Calculated properties

SevenNet-0 (machine-learned potential) gives Ni3GeSi (space group P-6m2, no. 187) (remark: without LO-TO splitting) a top zone-centre optical mode of 393 1/cm. EAM (force field) gives Pt2Pd2Ni5 (space group C2/m, no. 12) a volume of 12.5 Å³/atom.